Calculated properties

crystal  case  theory  remark  E$_{removal}$ (easiest site found, any ligands from the surface) [eV]
HBr-covered Si(100), 3.4 molecules/nm² adsorbed on the clean p(2×2) buckled-dimer reconstruction  removal of one surface atom as SiBr(g), cell area 1.18 nm²  r2SCAN+rVV10  not checked against measurements; an upper bound  6.36